{"compound": "orthorhombic Ti2MnIr2AuGa2", "space_group": "Pmm2, no. 25", "method": "r2SCAN", "5d-projected electron count per Au site in the occupied bands": 9.5, "Au 5d-band center vs. EF (occupied states) [eV]": -5.95, "4s-projected electron count per Ga site in the occupied bands": 1.2, "Ga 4s-band center vs. EF (occupied states) [eV]": -7.72, "4p-projected electron count per Ga site in the occupied bands": 2.6, "Ga 4p-band center vs. EF (occupied states) [eV]": -4.00}
{"compound": "Cr4InGeN2", "space_group": "P-6m2", "method": "r2SCAN", "4s-projected electron count per Ge site in the occupied bands": 1.4, "Ge 4s-band center vs. EF (occupied states) [eV]": -8.90, "4p-projected electron count per Ge site in the occupied bands": 2.9, "Ge 4p-band center vs. EF (occupied states) [eV]": -3.43, "2p-projected electron count per N site in the occupied bands": 4.2, "N 2p-band center vs. EF (occupied states) [eV]": -5.78}
{"compound": "KOsH2Cl8", "space_group": "P-1", "method": "r2SCAN+rVV10", "3p-projected electron count per K site in the occupied bands": 6.0, "centre of gravity of the occupied K 3p states with respect to the top of the valence band [eV]": -11.95, "5d-projected electron count per Os site in the occupied bands": 5.7, "centre of gravity of the occupied Os 5d states with respect to the top of the valence band [eV]": -3.63, "1s-projected electron count per H site in the occupied bands": 0.4, "centre of gravity of the occupied H 1s states with respect to the top of the valence band [eV]": -5.41}
{"compound": "tetragonal Mo2Fe", "space_group": "I4/mcm, no. 140", "method": "r2SCAN", "4d-projected electron count per Mo site in the occupied bands": 5.2, "Mo 4d-band center vs. EF (occupied states) [eV]": -2.46, "3d-projected electron count per Fe site in the occupied bands": 6.8, "Fe 3d-band center vs. EF (occupied states) [eV]": -2.34}
{"compound": "triclinic C18H16O5S", "space_group": "P-1, no. 2", "method": "r2SCAN+rVV10", "2p-projected electron count per C site in the occupied bands": 2.7, "centre of gravity of the occupied C 2p states with respect to the top of the valence band [eV]": -5.23, "1s-projected electron count per H site in the occupied bands": 0.7, "centre of gravity of the occupied H 1s states with respect to the top of the valence band [eV]": -5.67, "2p-projected electron count per O site in the occupied bands": 4.5, "centre of gravity of the occupied O 2p states with respect to the top of the valence band [eV]": -3.82}
{"compound": "monoclinic Ca3Zr2SnN6", "space_group": "C2/m, no. 12", "method": "r2SCAN", "2p-projected electron count per N site in the occupied bands": 4.4, "centre of gravity of the occupied N 2p states with respect to the top of the valence band [eV]": -1.96}
{"compound": "tetragonal ZrIr2Pd", "space_group": "P4/mmm, no. 123", "method": "r2SCAN", "4d-projected electron count per Zr site in the occupied bands": 3.0, "Zr 4d-band center vs. EF (occupied states) [eV]": -3.27, "5d-projected electron count per Ir site in the occupied bands": 7.9, "Ir 5d-band center vs. EF (occupied states) [eV]": -2.92, "4d-projected electron count per Pd site in the occupied bands": 9.1, "Pd 4d-band center vs. EF (occupied states) [eV]": -3.81}
{"compound": "rhombohedral CaAg4Zn2Al", "space_group": "R-3m, no. 166", "method": "r2SCAN", "4d-projected electron count per Ag site in the occupied bands": 9.8, "Ag 4d-band center vs. EF (occupied states) [eV]": -5.46, "3d-projected electron count per Zn site in the occupied bands": 10, "Zn 3d-band center vs. EF (occupied states) [eV]": -7.64, "3p-projected electron count per Al site in the occupied bands": 2.9, "Al 3p-band center vs. EF (occupied states) [eV]": -3.65}